Zr2N(100) slab (P42/mnm), film 13.4 angstroms in thickness by LDA → WF 3.49 eV
Al8P3As5 (Cm) by PBE+D3(BJ) → calculated widest band gap in the vicinity of the Fermi level 1.431 eV, calculated E_LUMO − E_HOMO 1.431 eV